Calculated properties

reaction TaCp(CO)3* → TaCp(CO)2* + CO* on N-terminated ε-TaN(10-11)
functional: harmonic transition-state theory on rev-vdW-DF2
remark: this method missed its lab check on barriers; a pose with a barely broken bond is lower; the saddle has no imaginary mode on a rigid slab; an earlier saddle may be higher
base-10 logarithm of the per-site reverse rate constant in s⁻¹ at 300 °C and unit coverages: 8.0

(101) surface of α-cristobalite SiO2 with 4.9 Q³ silanols/nm², band of the rock of CH3 bonded to Si (the 3rd highest in wavenumber of 3 such; one mode per cell) at the reacting site before the step O-SiMe3* + MgCp2 → O-Mg(C5H5)* + Si(C5H5)Me3 (earlier: SiMe3(NMe2) binds at O-H and loses NMe2 as HNMe2), 1.6 nm² surface cell
functional: DFT-PBEsol
remark: such values missed their lab check in r2SCAN+rVV10; less sure, as it couples to atoms that were held
harmonic frequency: 640 cm-1

clean (001) face of TiSi2 in the C54 structure, C atom (bonded to 3 H and N; C-N 1.45 Å; one of 4 alike) of intact adsorbed Sn(NMe2)4, adsorbate coverage of 0.64 per nm²
functional: r2SCAN ΔSCF on r2SCAN+rVV10 geometries
remark: not checked against measurements; the thin slab distorts; the surface is metastable, as it has a lower form; partly dissociated, with a bond stretched by over 18%; at best metastable, as a reacted form is lower; the hole is probably overscreened in this small cell; a charge-transfer final state, so the main line may lie higher
C 1s BE shift vs. C bonded to 3 H and N in Sn(NMe2)4(g) (WF of adsorbate-free surface added): -1.38 eV
final-state (screening) part of the C 1s shift (relative to C bonded to 3 H and N in gaseous Sn(NMe2)4, after adding the adsorbate-free surface's work function): -1.50 eV

interstitial H in amorphous In-Sc oxide (In:Sc = 5:1), mean over sites
functional: DD-PBE0
remark: a learned potential made the glass; not checked against measurements; some of its traps are shallow in r2SCAN, and may ionise in a larger cell
(1+/1-) charge transition level below the CBM: -0.49 eV
E_CBM − ε(+1/-1), with any energy-lowering hop made in each charge state: -0.50 eV

Co (space group Fm-3m, #225), free-standing (110) slab, 1.84 nm thick,, number of atomic layers N = 15
functional: r2SCAN on rescaled PBEsol geometries
remark: a lower magnetic state may have been missed
DOS at EF: 0.706 states/(eV atom)

SiF2I2 adsorbed on the NiSi (010) facet terminated by nickel and silicon (b axis shortest, c axis longest)
functional: rev-vdW-DF2
adsorption-induced change in zero-point energy: 0 eV
net Bader charge of the adsorbate: 0.01 e
ΔΦ upon adsorption (1 adsorbate per 1.16 nm²): -0.27 eV
highest harmonic vibrational frequency of the adsorbate: 909 cm-1

pre-reactive complex for the protonolysis reaction Ga(CH3)2(OH) + H2O → Ga(CH3)(OH)2 + CH4 in the gas phase, spin-zero state
functional: PBE0-D3(BJ)//ωB97X-D3(BJ)
remark: not checked against measurements
H(298 K) − ΣH(free reactants, 298 K): -50.1 kJ/mol

amorphous In-Ga-Zn oxide (In:Ga:Zn = 3:2:1), O atom (bonded to 1 In and 2 Ga; to 2 In and 2 Ga without the defect; 2.40 Å from the defect) at an O vacancy (charge +2; the missing O was bonded to 3 In and 1 Ga; nearest metals In at 2.3 Å, In at 2.4 Å, Ga at 2.4 Å, In at 2.5 Å and Ga at 3.7 Å)
functional: DFT-r2SCAN
remark: such values missed their lab check; a learned potential made the glass
NQCC C_Q for ¹⁷O: 3.78 MHz
asymmetry ηQ of the quadrupole coupling tensor: 0.78

α-Al2O3 (space group R-3c, #167), vanadium-on-Al substitution, charge -1, spin 3/2, about C3 symmetry, nucleus: O with 3 Al at 1.80 to 1.92 Å and 1 V at 2.03 Å, 2.03 Å from the atom with the most spin, mean of 3 alike
functional: PBEsol on HSE06 geometries
¹⁷O isotropic hyperfine coupling constant: 2.48 MHz
uniaxial hyperfine constant b of the oxygen-17 nucleus (A∥ = a + 2b): 1.06 MHz
quadrupolar coupling constant χ of oxygen-17: 1.98 MHz
integrated spin magnetization in the atom's Voronoi volume: 0.064 electrons

hydroxylated monoclinic HfO2(001), with 7.6 bridging OH per nm², ordered monolayer of the aminosilane C8H21NSi (O-H* + R-SiMe2(NMe2) → O-SiMe2R* + HNMe2, R = butyl), 2.53 molecules per nm², 2 per cell
functional: optB88-vdW on rev-vdW-DF2 geometries
remark: this kind of calculation missed its lab check; such changes were mostly too negative
ΔΦ (vacuum level shift, no band bending): -0.31 eV

shorted metal/Al0.67Sc0.33N/metal structure ((0001)-oriented wurtzite film, Ru(0001) electrodes), 8 cation planes thick, ordered alloy with zigzag chains of the rarer cation, hcp Ru strained to fit the film, abrupt single-domain model, with 1 N added for each outermost cation at its top interface, polarized toward the top interface
functional: PBEsol on r2SCAN+rVV10 geometries
remark: not checked against measurements
Φn(top interface) − Φn(stoichiometric top interface): 0.19 eV

CdTe (space group F-43m, #216), interstitial copper at the 30° Shockley partial with an cadmium core, Burgers vector 1/6⟨112⟩, line along ⟨110⟩, glide plane (111), core structure: glide set, unreconstructed, one defect per 18.5 Å of line
functional: DFT-r2SCAN
remark: not checked against measurements; includes the potential of a charged line, which depends on the cell
charge transition level ε(+1/-1) at the dislocation core, relative to the bulk VBM: 0.85 eV

reaction AlH(acac)* → Al(acac)* + H* on Al-terminated NiAl(100), acac: acetylacetonate
functional: r2SCAN+rVV10//rev-vdW-DF2
remark: the same calculation in rev-vdW-DF2 missed its lab check
barrier height from the adsorbed reactant to the transition state: 0.69 eV

amorphous In-Ga-Zn oxide (In:Ga:Zn = 4:1:1), O atom (bonded to 3 In and 1 Zn; 2.90 Å from the defect) at an O vacancy holding two H (charge +2; as one H on metal and a hydroxyl; the missing O was bonded to 3 In; nearest metals In at 2.1 Å, In at 2.1 Å, In at 2.2 Å, In at 3.0 Å and In at 3.5 Å)
functional: DFT-r2SCAN
remark: not checked against measurements; a learned potential made the glass; the structure isn't a minimum in HSE06; without the cell's charged background, about 0.2 eV higher per unit of positive charge; with the core hole its sign may differ
O 1s binding energy shift in the initial-state approximation, relative to the O mean in the pristine film: -0.07 eV
initial-state chemical shift of the O 1s XPS binding energy from the same atom's defect-free value: 0.17 eV

Mo(110) (clean surface), C atom (bonded to 3 H and O; one of 3 alike) of intact adsorbed Si(nPr)(OMe)3, adsorbate coverage of 0.65 per nm²
functional: RPBE ΔSCF on r2SCAN+rVV10 geometries
remark: not checked against measurements; at best metastable, as a reacted form is lower
core-level C 1s binding-energy shift (relative to C bonded to 3 H and O in gaseous Si(nPr)(OMe)3, a mean over 3 such atoms, after adding the adsorbate-free surface's work function): -0.94 eV

ferroelectric Pca2_1 Hf0.5Zr0.5O2(001) film sandwiched between O-terminated IrO2(100) electrodes under short-circuit conditions, 8 cation planes thick, ordered alloy, rutile IrO2 strained to fit the film, abrupt single-domain model, polarization counted from cubic fluorite, with 1 O removed for each outermost cation at its top interface, polarized away from the top interface, planes counted from the interface that the polarization points away from
functional: r2SCAN+rVV10
remark: not checked against measurements; an electrode reconstructed
layer-projected DOS at the Fermi energy, cation layer 7: 0.0026 per eV per cation
layer-projected DOS at the Fermi energy, cation layer 8: 0.043 per eV per cation

amorphous In-Ga-Zn-O (In:Ga:Zn = 3:1:1), In atom (bonded to 6 O; 2.81 Å from the defect) at interstitial H (charge +1; as a hydroxyl; nearest metals In at 2.6 Å, Ga at 2.7 Å, In at 2.7 Å, In at 2.8 Å and In at 2.8 Å)
functional: DFT-r2SCAN
remark: not checked against measurements; a learned potential made the glass; without the cell's charged background, about 0.2 eV higher per unit of positive charge; with the core hole its sign may differ
In 1s binding energy shift in the initial-state approximation, relative to the In mean in the pristine film: 0.17 eV
initial-state chemical shift of the In 1s XPS binding energy from the same atom's defect-free value: 0.28 eV

cubic BN, B-site vacancy next to a S-on-N substitution, charge -1, spin 1/2, about C3v symmetry, nucleus: B with 4 N at 1.51 to 1.60 Å, 3.52 Å from the atom with the most spin, mean of 3 alike
functional: DD-PBE0 on HSE06 geometries
¹¹B Fermi contact term A_iso: 0.15 MHz
b(¹¹B) (A∥ = a + 2b): 1.47 MHz
nuclear quadrupole coupling constant of ¹¹B: -0.80 MHz
integrated spin magnetization in the atom's Voronoi volume: 0.007 electrons

SiH2I2 adsorbed on Si-terminated NbSi2(10-12) precovered with 3.9 N(CH3)2 per nm², 1.53 nm² cell
functional: r2SCAN+rVV10//rev-vdW-DF2
remark: the same calculation in rev-vdW-DF2 missed its lab check on clean surfaces; an adsorbed state may be short-lived; it may split as it lands; an adsorbate has partly split; it binds differently on the clean surface
adsorption energy difference from the bare surface (positive if weaker): 1.22 eV

amorphous In-Ga-Zn-O (In:Ga:Zn = 2:3:1), Ga atom (neighbours O at 1.83, 1.90, 1.91 and 1.94 Å; H at 1.74 Å; nearest metal In at 3.08 Å; 1.74 Å from the defect) at an O vacancy holding one H (charge +1; as H on metal; the missing O was bonded to 2 In and 2 Ga; nearest metals In at 2.1 Å, Ga at 2.2 Å, Ga at 2.4 Å, In at 2.5 Å and Zn at 2.9 Å)
functional: DFT-r2SCAN
remark: not checked against measurements; a learned potential made the glass; without the cell's charged background, about 0.2 eV higher per unit of positive charge; with the core hole its sign may differ
Ga 1s binding energy shift in the initial-state approximation, relative to the Ga mean in the pristine film: -0.01 eV
initial-state chemical shift of the Ga 1s XPS binding energy from the same atom's defect-free value: 0.18 eV

clean wurtzite ZnO(10-10), ordered monolayer of the carboxylic acid C3H6O2 (R-COOH → RCOO* + H*, R = ethyl, H* on a surface anion), 1-molecule cell, 2.98 molecules/nm²
functional: r2SCAN+rVV10 on rev-vdW-DF2 geometries
remark: not checked against measurements
per-molecule reaction energy ΔEr (from the uncoated surface and gaseous reactant, ΔEr < 0 favorable): -2.66 eV

anatase TiO2 co-doped with 1 Lu on Ti and 1 F on O sites per 16 formula units, lowest-energy configuration found, zero stress, space group Pm, axes of the ideal anatase cell with a ≤ b
functional: DFT-PBEsol
remark: not checked against measurements; functionals disagree on whether it's polar; includes local shifts around the defects
average polar displacement of Ti along a: 0.000 Å
polar displacement parallel to b averaged over titanium sites: 0.005 Å
average polar displacement of Ti along c: 0.018 Å

sphalerite-type AlN with Li and Hf occupying 12.5% and 25% of the cation sublattice, respectively, cell and ions relaxed to zero stress, single Al30Hf12Li6N48 SQS cell
functional: DFT-PBEsol
remark: not checked against measurements
unit-cell dimension a: 4.540 Å

solid Al3Dy(Me)12, molecular crystal, sp. gr. P21/c, Z(primitive) = 8
functional: rev-vdW-DF2
density: 1.405 g cm⁻³
unique-axis lattice constant: 17.381 Å

tetragonal SrTiO3, H interstitial defect next to a Mg-on-Ti substitution, charge 0, spin 1/2, about C1 symmetry, nucleus: Sr with 12 O at 2.61 to 2.92 Å, 2.81 Å from the atom with the most spin
functional: DFT-HSE06
remark: this charge is never the stable one; some of the distortion may be the host's own
⁸⁷Sr quadrupolar coupling constant CQ: 15.4 MHz
asymmetry of the EFG tensor: 0.42
integrated spin magnetization in the atom's Voronoi volume: -0.002 electrons
integrated s spin density inside the atomic PAW sphere: -0.002 electrons
atomic d spin population ρd (PAW sphere): -0.002 electrons

amorphous gallium zinc oxide with an atomic Ga:Zn ratio of 5:1, Ga atom (with a share of the trapped electrons; neighbours O at 1.87, 1.99 and 2.01 Å; nearest metal Ga at 2.53 Å; 1.18 Å from the defect) at an O vacancy with one H 2.0 Å away (charge -1; as H on metal; the missing O was bonded to 3 Ga; the metals nearest to the vacant site are Ga at 1.2 Å, Ga at 1.5 Å, Ga at 2.9 Å, Ga at 3.3 Å and Ga at 3.5 Å)
functional: DFT-r2SCAN
remark: not checked against measurements; a learned potential made the glass; metals trap two of the electrons; includes a lasting rearrangement of the glass; without the cell's charged background, about 0.2 eV higher per unit of positive charge; with the core hole its sign may differ
Ga 1s binding energy shift in the initial-state approximation, relative to the Ga mean in the pristine film: 0.08 eV
initial-state chemical shift of the Ga 1s XPS binding energy from the same atom's defect-free value: -0.13 eV

germanium (100)-(2×1) with a single hydrogen on each dimer atom, after 4.7 H per nm² are replaced by chlorine, reaction H(surface) + 1/2 Cl2(g) → Cl(surface) + 1/2 H2(g), 1.28 nm² supercell
functional: r2SCAN+rVV10
remark: this method missed its lab check on metals
mean ΔE_rxn from zero up to this coverage: -1.60 eV

WCl6/HCOOH thermal ALD process for W on W(110), doses: 10 Pa for 2 s then 100 Pa for 10 s, with 5 s purges
functional: a mean-field microkinetic model on rev-vdW-DF2 (worse than guessing on published processes)
remark: this model missed its lab check; saturation is unsure, as dense layers rebuild the surface; no growth of W, with solid WCl3 favoured; that may be false, as this functional puts deposition too far uphill
net W growth per cycle at 200 °C: 0.00 atoms/nm²

amorphous gallium zinc oxide with an atomic Ga:Zn ratio of 1:1, Ga atom (bonded to 4 O; 3.66 Å from the defect) at interstitial H (charge -1; as a hydroxyl; nearest metals Zn at 2.4 Å, Ga at 2.4 Å, Zn at 2.4 Å, Zn at 2.6 Å and Ga at 3.2 Å)
functional: LAK on r2SCAN geometries
remark: such values missed their lab check; a learned potential made the glass; metals trap two of the electrons; includes a lasting rearrangement of the glass
⁷¹Ga C_Q: -5.2 MHz

wurtzite Al0.67Sc0.33N(0001) thin-film capacitor with its top and bottom Mo(110) electrodes shorted together, 8 cation planes thick, ordered alloy with zigzag chains of the rarer cation, bcc Mo strained to fit the film, abrupt single-domain model, with Pt in place of the metal of the electrode's first plane at its top interface, polarized away from the top interface, at the interface that the polarization points toward
functional: r2SCAN+rVV10
remark: not checked against measurements; an electrode reconstructed
interface distance d from the film's terminal cations to the electrode's first atomic layer: 2.60 Å
buckling Δz of the first electrode plane: 0.38 Å
QTAIM charge per unit area on the closer half of the electrode: -2.96 e/nm²
mean Bader charge q_Bader of the film's outermost N: -2.21 e
maximum height of the film's N atoms above its outermost cation plane: -0.36 Å

amorphous indium zinc oxide with an atomic In:Zn ratio of 5:1, H atom (of a hydroxyl; nearest O at 0.969 and 2.11 Å; its O has Zn at 2.04 Å (which has 4 O), In at 2.25 Å (6 O), In at 2.37 Å (6 O)) at interstitial H (charge +1; as a hydroxyl; nearest metals Zn at 2.3 Å, Zn at 2.3 Å, In at 2.5 Å, In at 2.6 Å and In at 2.7 Å)
functional: LAK on r2SCAN geometries
remark: such values missed their lab check, which had only other elements; a learned potential made the glass
C_Q (e²qQ/h) of ²H: 0.288 MHz
asymmetry ηQ of the quadrupole coupling tensor: 0.05

Ir(111) (clean surface), C atom (in C3NiO3; bonded to O and Ni, and to Ir of the surface; one of 2 alike) of the adsorbed product of the step Ni(CO)4 → Ni(CO)3* + CO*, adsorbate coverage of 0.98 per nm²
functional: r2SCAN ΔSCF on r2SCAN+rVV10 geometries
remark: not checked against measurements; the product may have lower forms
C 1s CLS with the bare substrate's work function added, vs. gaseous Ni(CO)4 (C site bonded to O and Ni): -2.62 eV
initial-state part of the C 1s shift (relative to C bonded to O and Ni in gaseous Ni(CO)4, after adding the adsorbate-free surface's work function): 0.59 eV
final-state (screening) part of the C 1s shift (relative to C bonded to O and Ni in gaseous Ni(CO)4, after adding the adsorbate-free surface's work function): -3.21 eV